{"formula": "a free-standing (001) film of 6 cation layers cut from monoclinic (P21/c) ZrO2", "case": "2×1 cell, bare, doped with 1 Ta for Zr and 1 N for O per 54 Å² cell, dopants in the second cation layer", "xc": "one-shot HSE06 on r2SCAN+rVV10 orbitals and geometries", "remark": "not checked against measurements", "doping energy with monoclinic TaON as Ta reservoir and monoclinic ZrO2 as product phase [eV per Ta]": 0.321}
{"formula": "vacuum-separated Hf0.5Zr0.5O2 (101) slab containing 6 cation planes and constructed from the tetragonal structure (space group P42/nmc)", "case": "indexed on a 3.6 × 3.6 × 5.2 Å cell, Hf and Zr in alternate planes, bare, doped with 1 Ta for Hf and 1 N for O per 45 Å² cell, dopants in the outermost cation layer", "xc": "one-shot HSE06 on r2SCAN+rVV10 orbitals and geometries", "remark": "not checked against measurements; the doped film is only metastable", "doping energy with monoclinic TaON as Ta reservoir and monoclinic HfO2 as product phase [eV per Ta]": 0.039}